DFT results

According to WC, Cl substituting for O (site 4 of 4) in Re3MoO12 in P4/mmm (1 in 24) has a density of states within about 0.4 eV of the Fermi level of 0.239 states/eV per atom.

At the DFT-LDA level, zirconium ditelluride in P$\bar{3}$m1, #164 (at a (0001) biaxial strain of -0.75%) shows a density of states within about 0.4 eV of the Fermi level of 0.350 states/eV per atom.

At the DFT (PBE) level, Zr$_{\mathrm{Ti}}$ in titanium monosilicide in Cmmm, #65 (site fraction 1/16) shows a density of states within about 0.4 eV of the Fermi level of 0.588 states/eV per atom.

According to DFT (PBEsol), A15 niobium-germanium in Pm$\bar{3}$n, #223 (remark: doubtful) has a density of states within about 0.4 eV of the Fermi level of 1.010 states/eV per atom.

At the DFT (PBEsol) level, Hg substituting for Ga (site 1 of 4) in AlInGa2N2As2 in Pmm2 (12.5% Hg) shows a density of states within about 0.4 eV of the Fermi level of 0.178 states/eV per atom.

At the rVV10 level, Mn$_{2}$Na$_{2}$CS in P4mm, #99 shows a density of states within about 0.4 eV of the Fermi level of 0.658 states/eV per atom, a spin polarisation near the Fermi level of -12.49 % and a largest spin moment on one atom of 1.078 μB.

At the DFT-LDA level, neutral V$_{\mathrm{C}}$ in Ta$_{4}$GeC$_{3}$ in P$\bar{4}$3m, #215 (64-site supercell) shows a density of states within about 0.4 eV of the Fermi level of 0.453 states/eV per atom.

At the DFT-LDA level, Al$_{\mathrm{C}}$ (site 1 of 2) in CSi$_{3}$ in P3m1, #156 (site fraction 1/8) shows a density of states within about 0.4 eV of the Fermi level of 0.129 states/eV per atom.